DFT results

## dried amorphous SiO2, with strained, exposed Si and 1.4 free OH per nm², reaction SiH3Me → SiH2Me* + H* (opening one of the surface's Si-O bonds; SiH3Me = methylsilane), 1.45 nm² cell, gas at 10 Pa
transition-state theory on HSE06-D3(BJ)//r2SCAN+rVV10 results
remark: r2SCAN+rVV10 missed its lab check on sticking probabilities; one patch of a glass that a learned potential made; the slab has a lower form
Arrhenius parameter Ea for the rate constant from the adsorbed state at 250 °C: 0.31 eV
log10[k(250 °C)/s⁻¹] for the adsorbed precursor state reacting: 7.8
log kb (base 10, backward reaction, s⁻¹) at 250 °C: -3.1
lg(rf / s⁻¹) per site, reverse reaction excluded, T = 250 °C: 1.2